Simulation summary

We ran r2SCAN+rVV10 on Si₀.₅Ge₀.₅(100)-(2×1) with H-capped dimers (one H per dimer atom) and adsorbed CF (coverage 0.82 per nm², reacted: CHF (with H from the surface, on Ge and Si)) (remark: one random arrangement of the alloy) and found that its shortest adsorbate–surface C–Ge distance is 2.02 Å, its shortest adsorbate–surface C–Si distance is 1.92 Å and its shortest adsorbate–surface C–H distance is 1.10 Å. We ran r2SCAN+rVV10 on an inhibitor layer of butanethiol (bound by BuSH + Cl* → C4H9S* + HCl) on 2×1-reconstructed Si(100) with both atoms of each dimer terminated by one Cl apiece (slab cell with a surface area of 1.18 nm²) (remark: this method missed its lab check on layers' densities and losses; this layer may not form) and found that its reaction energy per additional molecule on increasing the coverage from 5.1 to 5.9 nm⁻² is 0.45 eV.